At the DFT-r2SCAN level, CuMoSi2 (Immm, #71) shows a total magnetic moment per atom of 0.00 μ_B/atom.
According to r2SCAN+rVV10, MoGeBi (Ama2, #40) has a total magnetic moment per atom of 0.00 μ_B/atom.
At the DFT-r2SCAN level, half-Heusler GaPtTa shows a total magnetic moment per atom of 0.00 μ_B/atom.
According to r2SCAN+rVV10, Ir2Ni2S5 (C2/c, #15) has a total magnetic moment per atom of 0.00 μ_B/atom.
At the DFT-r2SCAN level, BiNb3HfS (P4mm, #99) shows a total magnetic moment per atom of 0.00 μ_B/atom.
According to r2SCANh, VO(PO4) (Cmcm) has a total magnetic moment per atom of 0.00 μ_B/atom.
According to DFT-r2SCAN, K2Ba2GaGe2 (C2/m) has a total magnetic moment per atom of 0.00 μ_B/atom.
At the r2SCAN+rVV10 level, ErOHSe (C2/m, #12) (remark: 4f moments left out) shows a total magnetic moment per atom of 0.00 μ_B/atom.
According to r2SCAN+U, In2Ni2O5 (C2/c, #15) has a total magnetic moment per atom of 0.00 μ_B/atom.
According to DFT-r2SCAN, Ti3TaC4 (P4/mmm) has a total magnetic moment per atom of 0.00 μ_B/atom.
At the r2SCAN+U level, HfFeNiO5 (P-1, #2) shows a total magnetic moment per atom of 0.00 μ_B/atom.
At the r2SCAN+U level, In2MnZnCu2O6 (Pm, #6) shows a total magnetic moment per atom of 0.00 μ_B/atom.